{"compound": "TiMoN2", "space_group": "No. 164", "method": "SevenNet-l3i5 (machine-learned potential)", "ΔHf [eV atom⁻¹]": -1.0}
{"compound": "YNbN2S(11-20) surface", "space_group": "No. 187", "system": "5.5 Å thick", "method": "DFT-PBEsol", "average nearest-neighbor distance [angstrom]": 2.101, "vertical distance between the film's topmost and bottommost nuclei [angstrom]": 6.248, "shortest interatomic contact [angstrom]": 1.847}
{"compound": "In6P4SbAs", "space_group": "Cm", "method": "DFT-r2SCAN", "hole effective mass (harmonic mean over directions) [m0]": 0.102, "E_mix (ref. In3P2As and In3P2Sb, both Imm2) [meV/atom]": 3.902}
{"compound": "Ge2SiN4", "space_group": "No. 122", "system": "neutral Li(i), 28-atom simulation cell, with respect to the elemental phases", "method": "r2SCAN+rVV10", "remark": "doubtful: it includes the strain energy of another functional's geometry", "defect formation enthalpy ΔHf [eV]": 2.7}